DFT results

## product complex of the gas-phase reaction CoCp(CO)2 + Si(CH3)(OSiH3)3 → Co(CH3)(CO)2 + Si(OSiH3)3(cyclo[CHCHCHCHCH]), singlet; second reactant: a molecular model of a methyl; surface modeled: a low-k organosilicate
PW6B95-D3(BJ)//ωB97X-D3(BJ) results
remark: not checked against measurements
enthalpy at 298 K relative to the separated reactants: 148.7 kJ/mol

## an intermediate of the gas-phase protolysis IrF6 + HI → IrF5I + HF, quartet, whose only reacting bonds are the old Ir-F and the new H-F
PBE0-D3(BJ)//ωB97X-D3(BJ) results
remark: not checked against measurements; strong spin-orbit coupling is left out
enthalpy at 298 K relative to the separated reactants: -44.5 kJ/mol

## the product complex of the gas-phase silylation Ir(EtCp)(chd) + SiH4 → Ir(SiH3)(chd) + EtCpH, singlet; EtCpH: 1-ethylcyclopentadiene, chd: 1,3-cyclohexadiene
PBE0-D3(BJ)//ωB97X-D3(BJ) results
remark: not checked against measurements
enthalpy at 298 K relative to the separated reactants: -34.4 kJ/mol

## reactant complex of the gas-phase abstraction Ru(cymene)(tmm) + OH → Ru(cyclo[C(CH(CH2)(CH3))CHCHC(CH3)CHCH])(tmm) + H2O, doublet; cymene: p-cymene, tmm: trimethylenemethane
PW6B95-D3(BJ)//ωB97X-D3(BJ) results
remark: not checked against measurements
enthalpy at 298 K relative to the separated reactants: -123.9 kJ/mol

## reactant complex of the gas-phase oxidative addition RhCp + H2O → RhHCp(OH), 2S+1 = 3
ωB97M-V//ωB97X-D3(BJ) results
remark: not checked against measurements
enthalpy at 298 K relative to the separated reactants: -54.6 kJ/mol

## an intermediate of the gas-phase oxidative addition Pt(CH3)2 + Si2H6 → Pt(SiH3)2(CH3)2, singlet, with both the old and the new bonds
ωB97M-V//ωB97X-D3(BJ) results
remark: not checked against measurements
enthalpy at 298 K relative to the separated reactants: -136.0 kJ/mol

## the reactant complex of the gas-phase insertion SiH3N(CH3)2 + SiH2 → CH3N(CH3)SiH2SiH3, singlet
PBE0-D3(BJ)//ωB97X-D3(BJ) results
remark: not checked against measurements
enthalpy at 298 K relative to the separated reactants: -134.8 kJ/mol

## the product complex of the gas-phase reaction HfCl4 + Si(OSiH3)3 → HfCl3 + SiCl(OSiH3)3, doublet; second reactant: a molecular model of an E′ centre, which is a threefold Si with an unpaired electron; surface modeled: silica
ωB97M-V//ωB97X-D3(BJ) results
remark: not checked against measurements; strong spin-orbit coupling is left out
enthalpy at 298 K relative to the separated reactants: -68.0 kJ/mol

## the reactant complex of the gas-phase reaction Ru(tmm)(CO)2 + Si(OOH)(OSiH3)3 → RuH(OOSi(OSiH3)3)(tmm)(CO)2, singlet; second reactant: a molecular model of a hydroperoxide; surface modeled: silica; tmm: trimethylenemethane
PBE0-D3(BJ)//ωB97X-D3(BJ) results
remark: not checked against measurements
enthalpy at 298 K relative to the separated reactants: -142.9 kJ/mol

## product complex for the gas-phase ligand-exchange reaction MoOF4 + Al(CH3)2Cl → MoOClF3 + Al(CH3)2F, in the singlet electronic state
r2SCAN-D4//ωB97X-D3(BJ) (ωB97X-V for some structures) results
remark: not checked against measurements
enthalpy at 298 K relative to the separated reactants: -115.3 kJ/mol

## entrance-channel complex of the gas-phase MoBr4 + H → MoBr3 + HBr abstraction, 2S + 1 = 4
ωB97M-V//ωB97X-D3(BJ) results
remark: not checked against measurements
enthalpy at 298 K relative to the separated reactants: -31.4 kJ/mol

## gas-phase adduct of TiF4 with CH3OH preceding protonolysis to Ti(CH3O)F3 and HF, in the singlet electronic state
r2SCAN-D4//ωB97X-D3(BJ) results
remark: not checked against measurements
enthalpy at 298 K relative to the separated reactants: -60.9 kJ/mol